r2SCAN meta-GGA predicts that IrCoIn2 in #123 has a formation energy from the elements of -0.01 eV/atom. HSE06 hybrid DFT gives Pb3Se4 in #12 (remark: doubtful: it includes the strain energy of another functional's geometry) a formation energy from the elements of -0.33 eV/atom. DFT-LDA gives BaWP3 in #12 (remark: doubtful: it includes the strain energy of another functional's geometry) a formation energy from the elements of -0.41 eV/atom. r2SCAN meta-GGA gives Ga6O in #166 a formation energy from the elements of -0.37 eV/atom.